Crystal; Case; Functional; Remark; Result
a free-standing (101) film of 5 cation layers cut from tetragonal (P42/nmc) Hf0.5Zr0.5O2; indexed on a 3.6 × 3.6 × 5.2 Å cell, Hf and Zr in alternate planes, with 1 H2O taken up on each face per 45 Å² cell; LDA on r²SCAN+rVV10 geometries; "the same calculation in r2SCAN+rVV10 missed its lab check; the bare film is only metastable"; average adsorption energy E_ads per H2O molecule, referenced to the clean slab (negative if favourable) -2.026 eV
a free-standing (011) film of 12 cation layers cut from polar orthorhombic (Pca21) HfO2; polar axis c, with 3 H2O taken up on each face and 1 × (H⁺ taken off on the positive face and H⁺ added on the negative face) per 37 Å² cell; one-shot HSE06 on r²SCAN+rVV10 orbitals and geometries; "not checked against measurements; the bare film is only metastable"; total adsorption energy E_ads of H2O per cell, referenced to the clean film (negative = exothermic) -9.029 eV